(01-12) surface of α-AlF<sub>3</sub> at its hexacoordinate site, reaction Al* + F* + HCl(g) → AlCl* + HF(g) at a top Al atom (originally bonded to 6 F), 1.92 nm² surface cell / ωB97M-V//r2SCAN+rVV10 (remark: not checked against measurements) / reaction energy of the ligand's uptake 0.31 eV
GaF<sub>3</sub>(01-12) + 1 GaF<sub>3</sub> unit, reaction Ga* + NH3(g) → Ga(NH3)* at the added Ga atom (originally bonded to 6 F), 2.01 nm² surface cell / HSE06-D3(BJ)//r2SCAN+rVV10 (remark: not checked against measurements) / reaction energy of the ligand's uptake -1.86 eV
clean hexagonal La<sub>2</sub>O<sub>3</sub>(0001) surface, reaction La* + CH3COOH(g) → La(CH3COO)* + H* (on O) at a top La atom (originally bonded to 6 O), 1.20 nm² surface cell / HSE06-D3(BJ)//r2SCAN+rVV10 (remark: not checked against measurements) / reaction energy of the ligand's uptake -1.99 eV
Cl-terminated m-HfO<sub>2</sub>(-111) (9.2 Cl nm⁻²), reaction Hf* + CNCH3(g) → Hf(CNCH3)* at a top Hf atom (originally bonded to 4 O and 3 Cl), 1.31 nm² surface cell / HSE06-D3(BJ)//r2SCAN+rVV10 (remark: not checked against measurements; includes the strain of a crowded layer; may include a rearrangement of the surface) / reaction energy of the ligand's uptake -1.32 eV
YF<sub>3</sub>(010) + 1 YF<sub>3</sub> unit, reaction Y(CH3)* + F* + CH4(g) → Y(CH3)2* + HF(g) at the added Y atom (originally bonded to 6 F), 1.66 nm² surface cell / ωB97M-V//r2SCAN+rVV10 (remark: not checked against measurements) / reaction energy of the ligand's uptake 3.00 eV
α-Al<sub>2</sub>O<sub>3</sub>(0001) slab with a fluorinated surface holding 10.2 F per nm², reaction Al* + F* + Hdmae(g) → Al(dmae)* + HF(g) (dmae = 2-dimethylaminoethoxide) at a top Al atom (originally bonded to 3 F and 3 O), rebuilt surface structure, A<sub>cell</sub> = 1.37 nm² / HSE06-D3(BJ)//r2SCAN+rVV10 (remark: not checked against measurements; the surface has many rebuilt forms, and lower ones may exist) / reaction energy of the ligand's uptake -2.34 eV
ScF<sub>3</sub>(100) slab at its fivefold-coordinated site, reaction Sc(dmae)* + F* + Hdmae(g) → Sc(dmae)2* + HF(g) (dmae = 2-dimethylaminoethoxide) at a top Sc atom (originally bonded to 5 F), 1.62 nm² surface cell / RPBE//r2SCAN+rVV10 (remark: not checked against measurements; a state may be metastable; includes a rearrangement of the surface) / reaction energy of the ligand's uptake 0.63 eV
GaN(0001) with three Cl for every four top Ga atoms, reaction Ga* + Cl* + Htfac(g) → Ga(tfac)* + HCl(g) (tfac = trifluoroacetylacetonate) at a top Ga atom (originally bonded to 3 N and 2 Cl), 1.05 nm² surface cell / RPBE//r2SCAN+rVV10 (remark: not checked against measurements; the polar slab has an unscreened field) / reaction energy of the ligand's uptake 1.64 eV
bare CaO(100), reaction Ca* + CH3OH(g) → Ca(OCH3)* + H* (on O) at a top Ca atom (originally bonded to 5 O), 1.37 nm² cell / rev-vdW-DF2//r2SCAN+rVV10 (remark: not checked against measurements) / reaction energy of the ligand's uptake -0.98 eV
HfF<sub>4</sub>(100) + 1 HfF<sub>4</sub> unit, reaction Hf(Me2amd)2* + F* + H(Me2amd)(g) → Hf(Me2amd)3* + HF(g) (Me2amd = N,N'-dimethylacetamidinate) at the added Hf atom (originally bonded to 6 F), 1.52 nm² surface cell / ωB97M-V//r2SCAN+rVV10 (remark: not checked against measurements; a state may be metastable) / reaction energy of the ligand's uptake 0.24 eV
fluorinated m-ZrO<sub>2</sub>(-111), F areal density 18.0 × 10¹⁴ cm⁻², reaction Zr(NMe2)3* + F* + HNMe2(g) → Zr(NMe2)4* + HF(g) at a top Zr atom (originally bonded to 6 F; already out on the surface, 6.4 Å from its lattice site), rebuilt surface structure, A<sub>cell</sub> = 1.33 nm² / RPBE//r2SCAN+rVV10 (remark: not checked against measurements; includes a rearrangement of the surface; the surface has many rebuilt forms, and lower ones may exist; the surface is metastable, as it has a lower form) / reaction energy of the ligand's uptake 2.97 eV
CuCl<sub>2</sub>(001) facet, reaction Cu* + SMe2(g) → Cu(SMe2)* at a top Cu atom (originally bonded to 4 Cl), 1.67 nm² surface cell / RPBE//r2SCAN+rVV10 (remark: not checked against measurements; a lower magnetic state may exist; a state may be metastable; its electronic state is in doubt) / reaction energy of the ligand's uptake 0.33 eV
amorphous-state ZrF<sub>4</sub>, reaction Zr* + F* + Ga(NMe2)3(g) → Zr(NMe2)* + GaF(NMe2)2(g) at a top Zr atom (originally bonded to 6 F), 1.39 nm² surface cell / RPBE//r2SCAN+rVV10 (remark: not checked against measurements; one site of one small amorphous model) / reaction energy of the ligand's uptake 0.08 eV
SrF<sub>2</sub>(111) facet, reaction Sr(NH2)* + F* + NH3(g) → Sr(NH2)2* + HF(g) at a top Sr atom (originally bonded to 7 F), 1.29 nm² surface cell / rev-vdW-DF2//r2SCAN+rVV10 (remark: not checked against measurements) / reaction energy of the ligand's uptake 1.96 eV
BaF<sub>2</sub>(111) facet, reaction Ba(NMe2)* + F* + Ga(NMe2)3(g) → Ba(NMe2)2* + GaF(NMe2)2(g) at a top Ba atom (originally bonded to 7 F), 1.48 nm² surface cell / rev-vdW-DF2//r2SCAN+rVV10 (remark: not checked against measurements) / reaction energy of the ligand's uptake 1.47 eV
MgF<sub>2</sub>(110) facet, reaction MgI* + F* + SiI4(g) → MgI2* + SiFI3(g) at a top Mg atom (originally bonded to 5 F), 1.58 nm² surface cell / HSE06-D3(BJ)//r2SCAN+rVV10 (remark: not checked against measurements; a state may be metastable) / reaction energy of the ligand's uptake 0.57 eV
amorphous HfOF2, reaction Hf* + PMe3(g) → Hf(PMe3)* at a top Hf atom (originally bonded to 6 F), 1.39 nm² cell / ωB97M-V//r2SCAN+rVV10 (remark: not checked against measurements; one site of one small amorphous model) / reaction energy of the ligand's uptake -1.24 eV
LaF<sub>3</sub>(0001) facet, reaction La(NH2)2* + F* + NH3(g) → La(NH2)3* + HF(g) at a top La atom (originally bonded to 9 F), 1.33 nm² surface cell / r2SCAN+rVV10 (remark: not checked against measurements; a state may be metastable) / reaction energy of the ligand's uptake 1.84 eV
CoCl<sub>2</sub>(10-14) + 1 CoCl<sub>2</sub> unit, reaction CoH* + Cl* + H2(g) → CoH2* + HCl(g) at the added Co atom (originally bonded to 4 Cl), 1.49 nm² surface cell / RPBE//r2SCAN+rVV10 (remark: not checked against measurements; a state may be metastable; another spin state is close in energy; its electronic state is in doubt) / reaction energy of the ligand's uptake 0.64 eV
clean Sc<sub>2</sub>O<sub>3</sub>(111), bixbyite (D5_3) structure, reaction Sc(acac)* + Hacac(g) → Sc(acac)2* + H* (on O) at a top Sc atom (originally bonded to 5 O), 1.67 nm² surface cell / r2SCAN+rVV10 (remark: not checked against measurements; a state may be metastable) / reaction energy of the ligand's uptake -1.58 eV